A neutral Bi atom on P's site in H-covered InP(001)-2×2 (dimers with one H each, 1.39 nm² simulation cell) was studied in rev-vdW-DF2//r²SCAN+rVV10 (remark: r2SCAN+rVV10 missed its lab check), where its segregation energy from the ninth atomic layer to the top atomic layer (a covered site) (negative if favourable) equals -0.05 eV, its segregation energy from the ninth atomic layer to the top atomic layer (a threefold site next to one anion) (negative if favourable) equals -1.14 eV, its segregation energy from the ninth atomic layer to the third atomic layer (negative if favourable) equals -0.57 eV, its segregation energy from the ninth atomic layer to the fifth atomic layer (negative if favourable) equals -0.06 eV and its segregation energy from the ninth atomic layer to the seventh atomic layer (negative if favourable) equals -0.11 eV.
Within rev-vdW-DF2 on r²SCAN+rVV10 geometries, one Rh atom on free-standing single-layer h-BN with one missing B atom, under 6% biaxial tensile strain (remark: the same calculation in r2SCAN+rVV10 missed its lab check) is found to have a binding energy at the global-minimum site with respect to the free atom, positive if bound of 9.12 eV, an energy of the transition state for crossing the sheet, with the free atom as zero of -8.07 eV, an energy relative to an adatom on the pristine sheet at its deepest site of -7.33 eV and a ΔE_TS for passing through the sheet (ref. adatom on pristine sheet) of -6.28 eV.
an isolated Ta⁰–Re⁰ atom pair (energetically most favorable electronic state identified) was studied in scalar-relativistic r²SCAN, where its energy of the next electron configuration found above the lowest at 1.6 Å separation equals 0.83 eV and its energy of the next electron configuration found above the lowest at 2 Å separation equals 0.30 eV.
one Al atom on free-standing pristine monolayer 1T-PtSe2 was studied in RPBE on r²SCAN+rVV10 geometries (remark: the same calculation in r2SCAN+rVV10 missed its lab check; may not be converged), where its binding energy at the global-minimum site with respect to the free atom, positive if bound equals 3.52 eV and its energy of the transition state for crossing the sheet, with the free atom as zero equals -1.32 eV.